Calculated properties

| Formula | Symmetry | Case | Functional | Remark | Result |
|---|---|---|---|---|---|
| copper (Cu) | Fm3̄m, cubic | Ag-S pair (Ag on Cu's site and S on Cu's site), supercell with 108 lattice sites | PBEsol on rescaled r2SCAN geometries | the same calculation in r2SCAN missed its lab check on indium's pairs in Cu and Ag | binding energy of the lowest-energy configuration found (positive = attractive) 0.019 eV |
| molybdenum (Mo) | Im3̄m, cubic | Al-B pair (Al on Mo's site and interstitial B), supercell with 108 lattice sites | RPBE on rescaled r2SCAN geometries | not checked against measurements; too high if a lone guest has a lower form; the interaction reaches far, so further shells and periodic images may matter | binding energy of the lowest-energy configuration found (positive = attractive) 0.324 eV |
| ruthenium (Ru) | P6₃/mmc, hexagonal | Si-H pair (Si on Ru's site and interstitial H), 3.30 Å pair in a 96-site cell, 3 host atoms common to both first shells, H–Ru coordination number 6 | DFT-r2SCAN | not checked against measurements | binding energy (positive for attraction) 0.042 eV |
| ruthenium aluminide (RuAl) | Pm3̄m, cubic | H-O pair (interstitial H and interstitial O), CsCl structure type, 108 lattice sites, pair separation 3.95 Å, no common host nearest neighbours, H with 2 Ru and 2 Al nearest neighbours, O with 2 Al nearest neighbours | RPBE on rescaled r2SCAN geometries | not checked against measurements | binding energy (positive for attraction) -0.029 eV |
| one Hf atom on free-standing pristine monolayer 1T-PtS2 | - | - | HSE06+rVV10 on r2SCAN+rVV10 geometries | the same calculation in r2SCAN+rVV10 missed its lab check; at its deepest site the atom has taken the place of one Pt, which it pushed off | E_b at the lowest-energy site, relative to the free atom (positive = bound) 8.36 eV |
| one Cs atom on free-standing monolayer 1H-MoSe2 with one Mo vacancy | - | - | RPBE on r2SCAN+rVV10 geometries | the same calculation in r2SCAN+rVV10 missed its lab check | E_b at the lowest-energy site, relative to the free atom (positive = bound) 2.39 eV; energy of the transition state for crossing the sheet, with the free atom as zero 2.68 eV; energy at the most stable site relative to an adatom on the pristine sheet -1.39 eV; transition-state energy of through-layer migration, adatom on the pristine layer as reference 3.68 eV |
| nickel monosilicide (NiSi) | Pnma, orthorhombic | As-H pair (As on Si's site and interstitial H), MnP prototype, 96-site supercell, pair distance 3.77 Å, 1 common host neighbour, H coordinated by 3 Ni and 2 Si | RPBE on rescaled r2SCAN geometries | not checked against measurements | binding energy (positive for attraction) -0.003 eV |
| Nb adatom on free-standing single-layer 1H-MoS₂ containing three empty S columns about one ring | - | - | rev-vdW-DF2 on r2SCAN+rVV10 geometries | the same calculation in r2SCAN+rVV10 missed its lab check | E_b at the lowest-energy site, relative to the free atom (positive = bound) 7.68 eV; energy of the transition state for crossing the sheet, with the free atom as zero -5.49 eV; energy at the most stable site relative to an adatom on the pristine sheet -4.71 eV; transition-state energy of through-layer migration, adatom on the pristine layer as reference -2.53 eV |
| one Re atom on free-standing monolayer 1T-PtS2 with one S vacancy in the upper face | - | - | RPBE on r2SCAN+rVV10 geometries | the same calculation in r2SCAN+rVV10 missed its lab check; a lower state that displaces an atom of the sheet isn't counted; a site away from the opening is lower | E_b at the lowest-energy site, relative to the free atom (positive = bound) 3.70 eV |
| aluminum (Al) | Fm3̄m, cubic | Mo-N pair (Mo on Al's site and interstitial N), supercell with 108 lattice sites | PBEsol on rescaled r2SCAN geometries | not checked against measurements; the interaction reaches far, so further shells and periodic images may matter; may not be converged with the k-mesh | binding energy of the lowest-energy configuration found (positive = attractive) 0.106 eV |
| Re adatom on a free-standing 1T-HfSe₂ monolayer with a nearest-neighbour Se divacancy across the layer, one vacancy in the top and one in the bottom face | - | - | rev-vdW-DF2 on r2SCAN+rVV10 geometries | the same calculation in r2SCAN+rVV10 missed its lab check; may not be converged; the empty opening is metastable | E_b at the lowest-energy site, relative to the free atom (positive = bound) 5.81 eV; energy of the transition state for crossing the sheet, with the free atom as zero -4.87 eV; energy at the most stable site relative to an adatom on the pristine sheet -1.58 eV; transition-state energy of through-layer migration, adatom on the pristine layer as reference -0.65 eV |
| Pb adatom on free-standing 1H-MoSe₂ monolayer with a Mo monovacancy | - | - | r2SCAN+rVV10 | this method missed its lab check | E_b at the lowest-energy site, relative to the free atom (positive = bound) 3.87 eV; energy of the transition state for crossing the sheet, with the free atom as zero -2.46 eV; ΔE at the most stable site vs. bulk Pb -0.77 eV; E_f of the penetration transition state (μ_Pb = bulk Pb) 0.65 eV; energy at the most stable site relative to an adatom on the pristine sheet -2.82 eV; transition-state energy of through-layer migration, adatom on the pristine layer as reference -1.40 eV |
| one gallium atom on an unsupported InSe monolayer with one selenium vacancy on the upper side | - | - | HSE06+rVV10 on r2SCAN+rVV10 geometries | the same calculation in r2SCAN+rVV10 missed its lab check; a lower state that displaces an atom of the sheet isn't counted | E_b at the lowest-energy site, relative to the free atom (positive = bound) 2.27 eV; energy at the most stable site relative to an adatom on the pristine sheet -1.20 eV |
| one F atom on suspended monolayer hexagonal BN with a single B vacancy, its 3 rim atoms substituted with O | - | - | HSE06-D3(BJ) on r2SCAN+rVV10 geometries | barely checked against measurements | E_b (most stable site, vs. free atom, positive when bound) 1.23 eV; formation energy at the deepest site with ½ F₂ as reference -0.47 eV; energy relative to an adatom on the pristine sheet, at its deepest site -0.14 eV |
| single Cd atom on freestanding 1H-phase MoTe₂ monolayer with two Te vacancies on opposite faces at nearest sites | - | - | rev-vdW-DF2 on r2SCAN+rVV10 geometries | the same calculation in r2SCAN+rVV10 missed its lab check; at its deepest site the atom has taken the place of one Mo, which it pushed off | E_b at the lowest-energy site, relative to the free atom (positive = bound) 0.13 eV; energy at the most stable site relative to an adatom on the pristine sheet 0.03 eV |
| single Re atom on freestanding 1H-phase MoSe₂ monolayer with two Se vacancies on opposite faces at nearest sites | - | - | HSE06+rVV10 on r2SCAN+rVV10 geometries | the same calculation in r2SCAN+rVV10 missed its lab check | E_b at the lowest-energy site, relative to the free atom (positive = bound) 4.96 eV; energy of the transition state for crossing the sheet, with the free atom as zero -3.67 eV; energy at the most stable site relative to an adatom on the pristine sheet -3.95 eV; transition-state energy of through-layer migration, adatom on the pristine layer as reference -2.66 eV |
| copper dialuminide (CuAl₂) | I4/mcm, tetragonal | W-O pair (W on Al's site and interstitial O), θ phase, supercell of 96 sites, pair separation 2.22 Å, no common host neighbour, O coordinated by 3 Al | RPBE on rescaled r2SCAN geometries | not checked against measurements; the interaction reaches far, so further shells and periodic images may matter | binding energy (positive for attraction) -0.673 eV |
| single Zr atom on S-deficient freestanding monolayer 1T-ZrS₂, one S atom removed from the top surface | - | - | rev-vdW-DF2 on r2SCAN+rVV10 geometries | the same calculation in r2SCAN+rVV10 missed its lab check | E_b at the lowest-energy site, relative to the free atom (positive = bound) 6.44 eV; energy of the transition state for crossing the sheet, with the free atom as zero -4.33 eV; energy at the most stable site relative to an adatom on the pristine sheet -0.48 eV; transition-state energy of through-layer migration, adatom on the pristine layer as reference 1.63 eV |
| one Br atom on free-standing monolayer h-BN, six-atom hole of one ring | - | - | RPBE-D3(0) on r2SCAN+rVV10 geometries | barely checked against measurements | E_b (most stable site, vs. free atom, positive when bound) 3.23 eV; formation energy at the deepest site with ½ Br₂ as reference -2.11 eV; energy relative to an adatom on the pristine sheet, at its deepest site -2.75 eV |
| isolated Si atom on free-standing 1L h-BN with a hexagonal six-atom pore whose 6 rim atoms are each bonded to one H | - | - | r2SCAN+rVV10 | barely checked against measurements; a lower state that displaces an atom of the sheet isn't counted | E_b (most stable site, vs. free atom, positive when bound) 0.98 eV; energy relative to an adatom on the pristine sheet, at its deepest site -0.23 eV |
| Ag | Fm-3m | In-Ni pair (In on Ag's site and Ni on Ag's site), 108-site supercell | PBEsol on rescaled r2SCAN geometries | the same calculation in r2SCAN missed its lab check on indium's pairs in Cu and Ag | binding energy of the lowest-energy configuration found (positive = attractive) 0.097 eV |
| one Br atom on free-standing graphene with a four-atom hole (one C and its three neighbours) | - | - | rev-vdW-DF2 on r2SCAN+rVV10 geometries | barely checked against measurements | E_b (most stable site, vs. free atom, positive when bound) 1.38 eV; formation energy at the deepest site with ½ Br₂ as reference -0.15 eV; energy relative to an adatom on the pristine sheet, at its deepest site -0.52 eV |
| single Sc adatom on a free-standing pristine 1H-MoTe₂ monolayer | - | - | r2SCAN+rVV10 | this method missed its lab check; at its deepest site the atom has taken the place of one Mo, which it pushed off | E_b at the lowest-energy site, relative to the free atom (positive = bound) 3.66 eV; ΔE at the most stable site vs. bulk Sc 0.53 eV |
| one Nb atom on suspended single-layer 1H-WS₂ with a vacancy cluster of one W plus its six nearest-neighbour S atoms | - | - | r2SCAN+rVV10 | this method missed its lab check; includes a lasting relaxation of the sheet; the empty opening is metastable | E_b at the lowest-energy site, relative to the free atom (positive = bound) 8.61 eV; energy of the transition state for crossing the sheet, with the free atom as zero -8.29 eV; ΔE at the most stable site vs. bulk Nb -1.85 eV; E_f of the penetration transition state (μ_Nb = bulk Nb) -1.53 eV; energy at the most stable site relative to an adatom on the pristine sheet -6.55 eV; transition-state energy of through-layer migration, adatom on the pristine layer as reference -6.23 eV |